According to DFT-PBEsol, trigonal AlInCu2S4 in P-3m1, #164 has an effective mass of electrons of 0.23 m_0.
According to DFT-PBE, trigonal Zn6Cd2S5Se3 in P3m1, #156 ((11-20)-plane biaxial strain: +1.5%, cell clamped out of plane) has an effective mass of electrons of 0.12 m_0.